Calculations on Sr6TaO8 in Fm-3m, #225 with r²SCAN yield a lattice constant a of 10.18 Å.

With optB86b-vdW, we obtain for Be2Sn2PAs3 in C2, #5 a theoretical widest band gap in the vicinity of the Fermi level of 0.748 eV and a theoretical gap between the highest occupied and lowest unoccupied levels of 0.748 eV.

Calculations on MnAu2Zn in Fm-3m with GGA-PBEsol yield a mean density of states in a window of roughly ±0.2 eV centred on EF of 0.440 states/eV per atom, a Fermi-surface average of vF of 7.913 10⁵ m/s, a spin polarization near EF of -31.80 % and a highest spin moment of any atom of 3.852 μ_B.

With BEEF-vdW, we obtain for TaZn3 in P6_3/mmc, #194 a mean density of states in a window of roughly ±0.4 eV centred on EF of 0.372 states/eV per atom.